Crystal; Symmetry; Case; Theory; Workfunction [eV]
Mg2IrGa3; Cmcm; (110) surface; r2SCAN; 4.0